BiCe₂N₂ (I4/mmm); r2SCAN+rVV10; formation energy: -1.51 eV per atom
GaScTe₃ (P6₃/mcm); DFT (r2SCAN); formation energy: -0.80 eV per atom
BeCaF₄ (I4₁/a); DFT (r2SCAN); formation energy: -3.89 eV per atom
NbPSe (Immm); DFT-PBE; formation energy: -0.74 eV per atom
Ag₁₁Sb (P3̄m1); DFT (r2SCAN); formation energy: 0.03 eV per atom
Al₅Pt₃NiDy (P3m1); DFT (r2SCAN); formation energy: -0.91 eV per atom
Zr₂ON₂ (Iba2); DFT (r2SCAN); formation energy: -2.40 eV per atom
SrBa₂Sb₂ (Pnma); DFT (r2SCAN); formation energy: -1.25 eV per atom